First-principles data

gaseous B(OiPr)2, name: diisopropoxoboron
functional: B2GP-PLYP-D3(BJ)//ωB97X-D3(BJ)
remark: not checked against measurements
ionisation energy (vertical): 7.44 eV
adiabatic ionization potential: 5.43 eV
EA_vert: 0.07 eV
AEA: 0.38 eV
VDE (anion): 0.78 eV

diamond-cubic Ge [Fd-3m, #227], complex formed by an arsenic substitutional and the oxygen interstitial (As_Ge–Oᵢ), +1 charge state, lattice parameters fixed at experimental values
functional: r2SCAN meta-GGA
remark: such values missed their lab check; one k-point can split like atoms by about 0.3 eV
initial-state Ge 2p BE shift vs. pristine bulk (one atom, 1.6 Å from defect center): 0.38 eV
initial-state Ge 2p BE shift vs. pristine bulk (one atom, 2.7 Å from defect center): 0.63 eV
initial-state Ge 2p BE shift vs. pristine bulk (one atom, 2.9 Å from defect center): 0.61 eV
initial-state Ge 2p BE shift vs. pristine bulk (one atom, 3.2 Å from defect center): -0.01 eV
initial-state Ge 2p BE shift vs. pristine bulk (one atom, 3.5 Å from defect center): 0.14 eV
Ge 2p binding energy shift from the defect-free crystal in the initial-state approximation, for one atom 3.6 Å from the defect centre (lower value of 2 site types at this distance): 0.20 eV

As₂Se₃ [C2/m, #12], chromium interstitial (Crᵢ)
functional: HSE06 hybrid DFT
remark: a lower state may be missing; less sure for a partly filled d or f shell; a charge may not be stable; this method missed its lab check
trap level Et − Ev (3+/2+): 0.21 eV
trap depth Ec − Et (3+/2+): 0.81 eV

amorphous In-Ga-Zn oxide (In:Ga:Zn = 3:1:2), O atom (of a hydroxyl; neighbours Ga at 1.92 Å (which has 5 O), Zn at 2.07 Å (4 O), In at 2.52 Å (5 O); H at 0.992 Å; 0.99 Å from the defect) at interstitial H (charge +1; as a hydroxyl; nearest metals Zn at 2.3 Å, Ga at 2.4 Å, Zn at 2.7 Å, In at 2.8 Å and Ga at 2.9 Å)
functional: r2SCAN ΔSCF
remark: a learned potential made the glass; without the cell's charged background, about 0.2 eV higher per unit of positive charge
O 1s core-level binding energy shift relative to the O average in the defect-free film: 1.47 eV

gaseous RuO2Cl2, name: dichlorodioxoruthenium
functional: ωB97X-D3(BJ)
vibrational zero-point energy: 0.254 eV
lowest vibrational frequency in the harmonic approximation: 147 cm⁻¹
harmonic wavenumber of the highest-frequency mode: 1081 cm⁻¹

LaNi2Si [R-3m], r2SCAN structure
functional: r2SCAN meta-GGA
Fermi velocity averaged over the Fermi surface: 5.92 ×10⁵ m/s

aqueous conversion of [Hf(C4H4O6)(H2O)6]²⁺ (square antiprismatic, singlet, ligand bound by 1 alcohol O and 1 carboxyl O, protonated at alcohol O and carboxyl O) to [Hf(C4H4O6)(H2O)5]²⁺ (dodecahedral, singlet, ligand bound by 1 alcohol OH and 2 carboxyl O, protonated at alcohol O and coordinated alcohol O), balanced by liquid water; ligand, in any protonation state: L-tartrate
functional: ωB97M-V/SMD//B3LYP-D4 with 12 explicit outer waters and a learned potential's vibrations
remark: not checked against measurements; unsure by about 10 kJ/mol
standard Gibbs energy change (ΔG°, 25 °C): 10.0 kJ/mol

gas-phase dissociative electron attachment e⁻ + GeCl3(StBu) → GeCl2(StBu)⁻ + Cl
functional: PBE0-D3(BJ)//ωB97X-D3(BJ)
remark: not checked against measurements
thermochemical reaction threshold ΔE(0 K): 0.53 eV

hydroxylated cubic bixbyite In₂O₃(111) (initial bridging OH density 3.4 nm⁻²) at an adsorbed HCl coverage of 2.3 nm⁻², simulation cell with a 1.78 nm² cross-section parallel to the surface
functional: r2SCAN+rVV10
remark: a rebuilt layer, which a real surface needn't reach
average Bader charge, before surface modification, on surface In atoms that receive 1 added Cl: 1.94 e
average Bader charge on surface In atoms with 1 added Cl, after surface modification: 1.93 e
starting mean length of the surviving In–O back bonds at surface In to which 1 added Cl will be bonded: 2.186 Å
⟨d(In–O)⟩ of the intact back bonds after modification for surface In bonded to 1 of the added Cl atoms: 2.189 Å

hafnon (HfSiO₄), vacancy on the hafnium sublattice (VHf), charge -3, spin 1/2, about Cs symmetry, nucleus: Hf with 8 O at 1.96 to 2.36 Å, 2.35 Å from the atom with the most spin
functional: HSE06 hybrid DFT
remark: this charge is never the stable one; the isotropic part lacks core polarization
A_iso(¹⁷⁷Hf): -12.6 MHz
axial hyperfine constant b of hafnium-177 with A∥ = a + 2b: -0.51 MHz

w-Al₀.₆₇Sc₀.₃₃N(0001) capacitor (Al(111) electrodes, shorted, V = 0), 8 cation planes thick, ordered alloy with zigzag chains of the rarer cation, fcc Al strained to fit the film, abrupt single-domain model, with 1 N added for each outermost cation at its top interface
functional: r2SCAN+rVV10
remark: not checked against measurements; an electrode reconstructed; a band edge is near the Fermi level in r2SCAN+rVV10, so carriers may spill into the film; such voltages were far off in lab checks, mostly with the wrong sign
V_built-in (top-electrode minus bottom-electrode electron barrier, zero electric displacement): -0.09 V

intermediate formed when N₂H₄ oxidatively adds to Pt(CH₃)₂ in the gas phase to afford Pt(CH₃)₂(NH₂)₂, on the singlet surface, new bonds made with the old ones still present
functional: r2SCAN-D4//ωB97X-D3(BJ)
remark: not checked against measurements
H(298 K) − ΣH(free reactants, 298 K): -74.3 kJ/mol

Sr₄Ti₃O₁₀ (Ruddlesden-Popper), (001) film at -3% biaxial strain, space group Cmce, the ideal Ruddlesden-Popper cell's axes a ≤ b
functional: DFT (PBEsol)
remark: not checked against measurements; the Ruddlesden-Popper cell can't hold tilts that may lower it
lattice parameter along the a axis: 3.770 Å
b lattice parameter: 3.770 Å
length of lattice vector c: 28.779 Å
V/f.u.: 204.52 Å³
mean octahedron–anion–octahedron bond angle: 167.7 degrees

SrCu₂Si₂ [I4/mmm, #139], monocrystalline with (100) top facet, current flow along [010], zero surface specularity
functional: r2SCAN + a Boltzmann size-effect model
remark: not checked against measurements; its bulk resistivity comes from a calculation that missed its lab check
ρ(295 K) of a square wire, w = h = 5 nm: 42.5 μΩ cm
ρ(295 K) of a square wire, w = h = 10 nm: 26.6 μΩ cm
ρ(295 K) of a square wire, w = h = 20 nm: 18.6 μΩ cm

amorphous 3:1:1 indium-gallium-zinc oxide, O atom (bonded to 2 In, 1 Ga and 1 Zn; to 2 In and 1 Ga without the defect; 3.25 Å from the defect) at interstitial H (charge -1; as a hydroxyl; nearest metals In at 2.7 Å, In at 2.7 Å, In at 2.9 Å, In at 3.0 Å and Ga at 3.0 Å)
functional: r2SCAN meta-GGA
remark: not checked against measurements; a learned potential made the glass; metals trap two of the electrons, and in HSE06 such forms are almost never as stable as charge +1; without the cell's charged background, about 0.2 eV higher per unit of positive charge; with the core hole its sign may differ
O 1s XPS binding energy shift (initial-state approximation) referenced to the mean of all O sites in the defect-free film: 0.28 eV
initial-state contribution to the O 1s binding energy shift, referenced to the same atom with no defect present: 0.35 eV

porous OSG (SiCOH) network of composition Si₂₇C₁₈O₄₅H₅₄ with three Si atoms for every two methyl groups, reaction Si-CH3 + H2O → Si-OH + CH4 of one molecule with one Si-CH3 bond, in the cleavage product of one 1.84 Å bond selected for a low-lying TS, attacked Si originally coordinated to 3 O and 1 C, departing C to 3 H and 1 Si at 110°, 111° and 111° relative to that bond
functional: r2SCAN+rVV10
remark: the glass is a bond-switching model
net Bader charge of the silicon atom under attack: 3.26 e
partial charge (Bader) on the molecule's O: -1.45 e

amorphous In-Ga-Zn oxide (In:Ga:Zn = 1:3:2), O atom (neighbours Ga at 1.81 Å (which has 4 O), Ga at 1.82 Å (4 O), Zn at 2.30 Å (5 O); 2.85 Å from the defect) at interstitial H (charge -1; as H on metal; nearest metals Zn at 1.7 Å, Zn at 2.1 Å, Ga at 2.5 Å, In at 3.2 Å and Zn at 3.4 Å)
functional: r2SCAN meta-GGA
remark: such values missed their lab check; a learned potential made the glass; usually not the lowest form at this charge
¹⁷O quadrupolar coupling constant C_Q: 4.40 MHz
EFG asymmetry parameter η: 0.86

vacuum-separated Hf₀.₅Zr₀.₅O₂ (001) slab containing 6 cation planes and constructed from the non-centrosymmetric orthorhombic structure (space group Pca2_1), 3 H₂O adsorbed per side and 1 H⁺ moved to the negative side from the positive side for every 26 Å², alternately stacked Hf and Zr planes, polar direction parallel to c
functional: r2SCAN on r2SCAN+rVV10 geometries
remark: not checked against measurements
E_surf (mean of both faces, relative to the crystal and free H2O at 0 K): -0.6 J/m²
excess energy over the bulk monoclinic (P21/c) polymorph and free H₂O molecules at 0 K: -99.2 meV per cation
polymorph energy of the bulk from which the slab was cut, measured from the monoclinic (P21/c) bulk: 55.3 meV per cation

InGaZnO₄ quenched into the amorphous state at 270 K ps⁻¹, Ga atom (bonded to 4 O; 3.20 Å from the defect) at interstitial H (charge -1; as H on metal; nearest metals Ga at 1.6 Å, Zn at 3.0 Å, In at 3.0 Å, Zn at 3.1 Å and Ga at 3.2 Å)
functional: LAK on r2SCAN geometries
remark: such values missed their lab check; a learned potential made the glass; usually not the lowest form at this charge; includes a lasting rearrangement of the glass
⁷¹Ga quadrupolar coupling constant C_Q: -19.8 MHz

a-SiO₂ (4.1 OH/nm²), MoO2Cl2 adsorbed on a full inhibitor layer of butanoic acid (bound by nPrCOOH + OH* → C4H7O2* + H2O; 3.4 per nm²), less one molecule per cell,, cell footprint 1.45 nm²
functional: ωB97M-V//r2SCAN+rVV10
remark: not checked against measurements; one patch of a glass that a learned potential made; the slab has a lower form
adsorption energy for molecular (undissociated) adsorption, negative if favourable: -0.79 eV

Ga-Zn-O in the amorphous phase (Ga:Zn at. ratio 5:1), O atom (bonded to 1 Ga and 2 Zn; 2.85 Å from the defect) at an O vacancy holding one H (charge +1; as H on metal; the missing O was bonded to 3 Ga; nearest metals Ga at 1.8 Å, Ga at 2.0 Å, Ga at 2.0 Å, Zn at 3.2 Å and Ga at 3.4 Å)
functional: r2SCAN meta-GGA
remark: not checked against measurements; a learned potential made the glass; includes a lasting rearrangement of the glass; without the cell's charged background, about 0.2 eV higher per unit of positive charge; with the core hole its sign may differ
O 1s XPS binding energy shift (initial-state approximation) referenced to the mean of all O sites in the defect-free film: -0.62 eV
initial-state contribution to the O 1s binding energy shift, referenced to the same atom with no defect present: 0.17 eV

LaRu2Al2B [P4/mmm], r2SCAN structure
functional: HSE06 hybrid DFT
G/A (ballistic) across (001): 0.378 ×10¹⁵ S/m²
G/A (ballistic) across (100): 0.290 ×10¹⁵ S/m²
G/A (ballistic) across (110): 0.281 ×10¹⁵ S/m²
G/A (ballistic) across (101): 0.342 ×10¹⁵ S/m²
G/A (ballistic) across (111): 0.317 ×10¹⁵ S/m²

abstraction reaction WF₆ + SiCl₃ → WF₅ + SiCl₃F in the gas phase
functional: ωB97X-D3(BJ)
length of the reacting W–F bond in the first reactant: 1.84 Å
W-F Mayer BO (reacting bond, reactant 1): 1.09
net charge on the W atom in reactant 1 by Hirshfeld partitioning: 0.99 e

breakdown of Co(CH₂CHCH₂)(CO) already adsorbed on Al/Co-terminated CoAl(110) into Co(CH₂CHCH₂)* and CO*
functional: r2SCAN+rVV10//rev-vdW-DF2
remark: the same calculation in rev-vdW-DF2 missed its lab check; the energy of spin polarization is rev-vdW-DF2's; the program warned about an electronic state; may be too high, as its change with spin is borrowed; the slab's lower magnetic state isn't used
ETS − EIS, with the adsorbed reactant as initial state: 0.36 eV